Computed values

[RPBE-D3//r2SCAN+rVV10] 2-dimethylaminoethanol adsorbed on α-cristobalite SiO2(101) with 4.9 single silanols per nm², coverage 0.61 per nm², intact (remark: the same calculation in r2SCAN+rVV10 missed its lab check): binding energy to the surface (negative if bound) = -1.05 eV
[rev-vdW-DF2//r2SCAN+rVV10] RuO4 on a fluorinated monoclinic HfO2(001) slab with 7.6 F in bridging sites per nm², adsorbed without dissociation, 0.95/nm² (remark: not checked against measurements; one of several forms of this termination; the surface is metastable, as it has a lower form): binding energy to the surface (negative if bound) = -0.61 eV
[rev-vdW-DF2//r2SCAN+rVV10] SiMe2Cl2 adsorbed on a free monolayer of MoS2, coverage 0.72 per nm², intact (remark: not checked against measurements): binding energy to the surface (negative if bound) = -0.37 eV
[r2SCAN+rVV10] SiHMe3 adsorbed on Si(100)-(2×1), with one OH and one H on each dimer, and every OH on the same side of the row, coverage 0.85 per nm², intact (remark: not checked against measurements): binding energy to the surface (negative if bound) = -0.37 eV
[RPBE//rev-vdW-DF2] O2/Al3Sc(111) with mixed Al/Sc termination (remark: the same calculation in rev-vdW-DF2 missed its lab check; some starts fell apart, so it may be short-lived): ΔE_ads (negative for stable adsorption) = -2.86 eV, reaction energy of formation from gaseous H2O and gaseous H2 = 1.86 eV
[r2SCAN+rVV10//rev-vdW-DF2] H2 on Al/Ni-terminated NiAl(110) with 7.5 preadsorbed Al(CH3) per nm², supercell area of 0.94 nm² (remark: the same calculation in rev-vdW-DF2 missed its lab check on clean surfaces): ΔE_ads (negative for stable adsorption) = -0.05 eV, change in E_ads with respect to the pristine surface (positive = less strongly bound) = -0.01 eV
[RPBE//rev-vdW-DF2] atomic Cl adsorbed on Al-terminated θ-CuAl2(001) precovered with 6.8 CH3 per nm², 1.46 nm² cell (remark: the same calculation in rev-vdW-DF2 missed its lab check on clean surfaces; the surface itself rearranges): ΔE_ads (negative for stable adsorption) = -2.81 eV, change in E_ads with respect to the pristine surface (positive = less strongly bound) = 0.77 eV
[r2SCAN+rVV10] SF6 adsorbed on hydroxylated α-Al2O3(0001), with 15.3 bridging OH per nm², coverage 0.73 per nm², intact (remark: not checked against measurements): binding energy to the surface (negative if bound) = -0.27 eV
[vdW-DF2] GaMe3 adsorbed on bare θ-TaN(0001), ending in Ta, adsorbed without dissociation, 1.12/nm² (remark: the same calculation in r2SCAN+rVV10 missed its lab check; the surface is metastable, as it has a lower form; at best metastable, as a reacted form is lower in r2SCAN+rVV10): binding energy to the surface (negative if bound) = -1.20 eV
[r2SCAN+rVV10] hexafluoroacetylacetone (enol) adsorbed on bare anatase TiO2(101), adsorbed without dissociation, 0.86/nm² (remark: not checked against measurements; at best metastable, as a reacted form is lower in r2SCAN+rVV10): binding energy to the surface (negative if bound) = -1.21 eV
[RPBE//rev-vdW-DF2] AlH(CH3)Br* on γ-TiAl(110) with Al termination (remark: the same calculation in rev-vdW-DF2 missed its lab check; some starts fell apart, so it may be short-lived): ΔE_ads (negative for stable adsorption) = -1.21 eV, formation energy ΔEf with respect to solid aluminum and gaseous HBr, CH4 and H2 = -1.21 eV
[r2SCAN+rVV10] atomic Cl adsorbed on β-Si3N4(0001) with 6.0 Cl and 6.0 NH per nm², coverage of 0.67 nm⁻² (remark: not checked against measurements): binding energy to the surface (negative if bound) = -0.37 eV, adsorption energy relative to ½ Cl2 = 0.94 eV
[RPBE-D3//r2SCAN+rVV10] NH3 adsorbed on InP(100)-(2×2), ending in P dimers with one H each, adsorbed without dissociation, 0.72/nm² (remark: not checked against measurements): binding energy to the surface (negative if bound) = -0.40 eV
[ωB97M-V//r2SCAN+rVV10] WCl6 adsorbate on a hydroxylated monoclinic ZrO2(-111) surface with a bridging OH coverage of 4.5 per nm², adsorbed without dissociation, 0.75/nm² (remark: not checked against measurements; at best metastable, as a reacted form is lower in r2SCAN+rVV10; a bond of the surface opens): binding energy to the surface (negative if bound) = -2.01 eV
[RPBE//rev-vdW-DF2] (CH3)3CNH2/MoSi2(10-11) (hexagonal phase, Si termination) (remark: the same calculation in rev-vdW-DF2 missed its lab check): ΔE_ads (negative for stable adsorption) = -0.28 eV, formation energy relative to CH4(g), NH3(g) and H2(g) = 3.04 eV
[r2SCAN+rVV10] trimethylgallium (TMGa) on clean Mo(110), adsorbed without dissociation, 0.89/nm² (remark: this method missed its lab check; at best metastable, as a reacted form is lower in r2SCAN+rVV10): binding energy to the surface (negative if bound) = -1.99 eV
[optB88-vdW//rev-vdW-DF2] NH3 adsorbed on Ru(0001) precovered with 1.9 chd per nm², 1.59 nm² cell, chd: 1,3-cyclohexadiene (remark: the same calculation in rev-vdW-DF2 missed its lab check on clean surfaces): ΔE_ads (negative for stable adsorption) = -0.93 eV
[RPBE//rev-vdW-DF2] HI on a NiSi(010) surface terminated by both Ni and Si atoms (indexed with b < a < c) (remark: the same calculation in rev-vdW-DF2 missed its lab check): ΔE_ads (negative for stable adsorption) = 0.09 eV
[r2SCAN+rVV10] SiMe3(NHSiMe3) adsorbed on TiN(111), with a full layer of O in the places of the next N, and H on one O in three, coverage 0.62 per nm², intact (remark: not checked against measurements; an idealized termination): binding energy to the surface (negative if bound) = -1.04 eV
[HSE06-D3//r2SCAN+rVV10] adsorbed SiCl4 on 4H-SiC(0001):H with every surface Si site bearing one H, adsorbed without dissociation, 1.02/nm² (remark: not checked against measurements): binding energy to the surface (negative if bound) = -0.44 eV
[rev-vdW-DF2//r2SCAN+rVV10] HfCl4 on clean β-Ga2O3(010), adsorbed without dissociation, 0.73/nm² (remark: not checked against measurements; the surface is metastable, as it has a lower form; at best metastable, as a reacted form is lower in r2SCAN+rVV10; a bond of the surface opens): binding energy to the surface (negative if bound) = -3.36 eV
[RPBE//rev-vdW-DF2] Co(acac)2 adsorbed on Si-terminated CoSi2(111), acac: acetylacetonate (remark: the same calculation in rev-vdW-DF2 missed its lab check): ΔE_ads (negative for stable adsorption) = 0.68 eV, formation energy ΔEf with respect to solid cobalt and gaseous CH4, H2O and H2 = 13.73 eV
[r2SCAN+rVV10] atomic H adsorbed on graphite(0001), coverage of 0.77 nm⁻² (remark: not checked against measurements): binding energy to the surface (negative if bound) = -0.84 eV, adsorption energy relative to ½ H2 = 1.49 eV